DFT results

LiNbO₃ (space group R3c), 180° domain boundary on (11-20) (the Y wall, at -2% biaxial strain across the polar axis) was studied in DFT-r2SCAN, where its wall width 2ξ of a tanh profile equals 2.5 Å.